MgBeCd4Se2Te4 (C2) by DFT (PBEsol) => minimum optical phonon frequency ω_min at the Γ point (imaginary modes negative) 34.32 cm^-1
WNiSi2 (Cm) by optB88-vdW => density of electronic states g(E) within roughly 0.2 eV on either side of the Fermi level 0.444 states/eV per atom, Fermi velocity averaged over the Fermi surface 3.671 10⁵ m/s
MoBa3O6 (#12) by HISS+SOC => effective mass of electrons 0.77 m_e
SnZn4Te2Se3 (Cm) by DFT (PBEsol) => volume per atom 26.2 Å^3/atom